Simulation summary

Calculations on ZrGeSiO6 (P312) with HSE06 hybrid DFT yield a computed E_g^dir of 5.49 eV.

Calculations on Zn3Au10F8 (P2/m) (ISPIN = 1) with r2SCAN meta-GGA yield a volume of 14.6 Å³/atom.

Calculations on CsAuBr3 (C2/m) with r²SCAN+rVV10 yield a volumetric mass density of 5.53 g/cc, a signed distance to the hull of all other phases (positive above) of 56 meV per atom and an E_coh of 2.78 eV atom⁻¹.

With r2SCAN meta-GGA, we obtain for Co3Pd4Be5 (P4/mmm) a volumetric mass density of 8.34 g/cc, a signed distance to the hull of all other phases (positive above) of 20 meV per atom, an E_coh of 4.54 eV atom⁻¹ and a DOS at E_F of 0.38 per eV per atom.

With r2SCAN meta-GGA, we obtain for FePdPt (Cmmm) a self-consistent anisotropy field B_a at the r2SCAN level of 7.2 T, a magnetic hardness parameter κ (self-consistent r2SCAN) of 1.82, a theoretical limit of the maximum energy product (self-consistent r2SCAN) of 236 kJ/m³ and a r2SCAN saturation magnetization μ_0M_s of 1.09 T.

Calculations on Nb7Ru5In6Sn9 (Pmm2) (ISPIN = 1) with r2SCAN meta-GGA yield a volumetric mass density of 7.90 g/cc, an E_coh of 4.52 eV atom⁻¹ and a DOS at E_F of 0.448 per eV per atom.

With r²SCAN+DMFT at 600 K, paramagnetic, we obtain for ThMnSiN (P4/nmm) (double counting: following, bands: r2scan, kelvin: 600) a band gap of the paramagnetic state from DMFT of 0.0 eV, a DMFT local moment m_loc on long timescales of 2.47 μ_B and an instantaneous local moment from dynamical mean-field theory of 2.98 μ_B.

Calculations on Pb5HfO8 (P2/m) with HSE06 hybrid DFT yield a computed E_gap of 2.56 eV.

With r2SCAN meta-GGA, we obtain for BaMg3O4 (P4/nmm) a computed E_gap of 2.22 eV.

With r2SCAN meta-GGA, we obtain for Dy2PdGeO6 (Imma) (remark: 4f moments left out) a net magnetic moment μ of 0.00 Bohr magnetons per atom.

Calculations on GaBAs2 (I-42d) with derived from AFQMC on cohesion (with the RPA's size correction) yield an electron correlation contribution to the cohesive energy of 1.80 eV atom⁻¹.

With r²SCAN+rVV10, we obtain for BiIrO3 (C2/c) a volume of 13.7 Å³/atom.

With r²SCAN+rVV10, we obtain for Sc3MgPtP5 (R-3m) a volume of 18.2 Å³/atom.

Calculations on TiCo5Bi (P3) with r2SCAN meta-GGA (remark: the magnetic order is undecided) yield a net magnetic moment μ of 1.06 Bohr magnetons per atom.

Calculations on Be4SiN4 (P-43m) with r2SCAN meta-GGA yield a rigidity modulus of 232 GPa and a modulus of elasticity in tension of 532 GPa.

Calculations on AgV2O5 (Pna21) with r²SCAN+U yield a volumetric mass density of 4.41 g/cc and a signed distance to the hull of all other phases (positive above) of 48 meV per atom.

Calculations on CeYPaO6 (Imm2) with r2SCAN meta-GGA yield a mean linear thermal expansion coefficient at room temperature within the full quasi-harmonic approximation (r2SCAN) of 10.1 10⁻⁶/K and a degree of cancellation of the positive thermal expansivity contribution by negative-γ phonon modes at room temperature (r2SCAN meta-GGA) of 0.00 %.

Calculations on FeSnSe3 (P-1) with r²SCAN+rVV10 yield a formation energy per atom of -0.41 eV atom⁻¹.

With r2SCAN meta-GGA, we obtain for Lu2WRu6Sn3 (Immm) a formation energy per atom of -0.41 eV atom⁻¹.

Calculations on the (111) surface of Fe3AlO6 (Ia-3) with r²SCAN+U yield a VBM depth below vacuum of 6.28 eV.

Calculations on LaTaCuSi (C2/m) with r2SCAN meta-GGA (remark: the magnetic order is undecided) yield a maximum local moment m_max of 0.05 μ_B, a magnetic polarization J of 0.01 T and an absolute spin polarisation at the Fermi level of 3 %.

Calculations on In2SiO5 (P-1) with r2SCAN meta-GGA yield a net magnetic moment μ of 0.00 Bohr magnetons per atom.

With r²SCAN+U, we obtain for KCr3O8 (C2/m) a volumetric mass density of 3.02 g/cc and a signed distance to the hull of all other phases (positive above) of -24 meV per atom.

With r2SCAN meta-GGA, we obtain for Rb3Fe2GaO6 (P2_1) a maximum local moment m_max of 3.57 μ_B, a magnetic polarization J of 0.00 T and an energy of the lowest non-ferromagnetic order relative to the ferromagnetic state of -417 meV per magnetic atom.

Calculations on chromium gallium carbide (Cr2GaC) (P6_3/mmc) with r2SCAN meta-GGA yield a volume of 11.9 Å³/atom.

With r2SCAN meta-GGA, we obtain for KSiB3 (R-3m) a computed E_gap of 2.66 eV.

Calculations on Nb2MoTe4 (P2_1/m) with r²SCAN+rVV10 yield a volumetric mass density of 7.26 g/cc, an E_coh of 4.54 eV atom⁻¹ and a DOS at E_F of 0.409 per eV per atom.

With HSE06 hybrid DFT, we obtain for CaMgFe4O8 (P-31m) a computed E_gap of 4.75 eV.

Calculations on Mg6Pb2Si (Immm) with r2SCAN meta-GGA yield a rigidity modulus of 37 GPa and a modulus of elasticity in tension of 88 GPa.

With r²SCAN+rVV10, we obtain for bismuth antimonide (BiSb) (C2/m) a volume of 33.6 Å³/atom.

With r2SCAN meta-GGA, we obtain for the (0001) face of NaSrP (P-62m) a specific surface energy of 0.86 J/m2.

Calculations on Y16O23 (P1) (no spin) with r2SCAN meta-GGA yield a volumetric mass density of 4.97 g/cc and an E_coh of 7.16 eV atom⁻¹.